DFT results

At the DD-PBE0 on HSE06 geometries level, Ge(Al)-Va(Al) in corundum (Al2O3) (charge 0, spin 1, about C1 symmetry, nucleus: Al with 6 O at 1.82 to 2.00 Å, 1.93 Å from the atom with the most spin) (remark: the ground state is unsure) shows a quadrupole coupling eQVzz/h of ²⁷Al of 3.39 MHz and a net spin on the atom (in its Voronoi cell) of -0.007 electrons.